Q: What does DFT (PBEsol) give for SnSb (Fm-3m, cubic) (at the lattice parameters of SnAs)?
A: The K0 is 137 GPa.

Task: estimate the DFT (PBEsol) result for NbZrCN (P3m1, trigonal).
Answer: K0 283 GPa

Task: estimate the PET-OMAD-S (machine-learned potential) result for SnAuLi2 (F-43m, cubic) (under 8 GPa).
Answer: K0 101 GPa

Q: What does DFT (PBEsol) give for delafossite CuYO2 (R-3m, rhombohedral)?
A: The K0 is 129 GPa.

Q: What does DFT (PBEsol) give for LuH2 (Fm-3m, cubic) (at the lattice parameters of LaH2)?
A: The K0 is 15 GPa.

In experiments on KCl (Fm-3m), the bulk modulus is 17.5 GPa (295 K).
Task: estimate the PBE+D3(BJ) result for rock-salt KCl (Fm-3m, cubic).
Answer: K0 19 GPa

Q: What does DFT (PBEsol) give for Li2ZrN2 (P-3m1)?
A: The K0 is 140 GPa.

When KBr (NaCl structure, Fm-3m) at ambient pressure is measured, the bulk modulus is 15.39 GPa (298 K, from single-crystal elastic constants).
Q: What does PET-OMAD-S (machine-learned potential) give for rock-salt KBr (under 6 GPa)?
A: The K0 is 43 GPa.

Task: estimate the DFT (PBEsol) result for NbRuRhAl (P4mm).
Answer: K0 228 GPa

Task: estimate the DFT-LDA result for YLuV2O8 (I-4m2).
Answer: K0 156 GPa

As measured, BN (wurtzite, P63mc) at ambient pressure has a bulk modulus of 400 GPa (300 K).
Task: estimate the DFT (PBEsol) result for w-BN (P63mc, hexagonal) (under 16 GPa).
Answer: K0 444 GPa

Task: estimate the DFT (PBEsol) result for PbCa3Te4 (Pm-3m, cubic).
Answer: K0 41 GPa

Task: estimate the DFT (PBEsol) result for GaBP2 (P3m1, trigonal).
Answer: K0 112 GPa

Q: What does DFT (PBE) give for TaNb (Pm-3m)?
A: The K0 is 184 GPa.

Task: estimate the PET-OMAD-S (machine-learned potential) result for Sc4SeS3 (Pm-3m, cubic).
Answer: K0 104 GPa

In the lab, Cu (Fm-3m) at ambient pressure shows a bulk modulus of 140 GPa (293 K, soft).
Q: What does PET-OMAD-S (machine-learned potential) give for Cu (Fm-3m, cubic) (under 3 GPa)?
A: The K0 is 166 GPa.